Computed values

Q: What does MACE-MPA-0 (machine-learned potential) give for ordered BaSi0.5Ge0.5N2 (I-4)?
A: The mixing enthalpy with respect to I-42d BaSiN2 and I-42d BaGeN2 is 0.856 meV/atom.